DFT results

| compound | system | theory | remark | activation energy E_a, referenced to the adsorbed state [eV] | ΔE_TS (relative to the separated reactants) [eV] |
|---|---|---|---|---|---|
| fluorinated beta-Ga2O3(010), 11.6 F/nm² | ligand transfer F* + CH3COCl → Cl* + CH3COF, which hands Cl to a top Ga atom (originally bonded to 3 F and 2 O), 1.37 nm² cell | HSE06-D3(BJ)//r2SCAN+rVV10 | r2SCAN+rVV10 missed its lab check on barriers; a lower path may exist; the barrier may be largely the molecule's release from another site; the saddle covers only part of the step; the surface is metastable, as it has a lower form | 0.38 | -0.72 |